Calculated properties

a (001)-oriented Sn$_2$RaO$_5$ surface (space group C2/c) was studied in DFT-r2SCAN, where its electron affinity (semilocal DFT) equals 0.82 eV and its semilocal ionisation potential IP = E$_{vac}$ − E$_V$ equals 3.85 eV.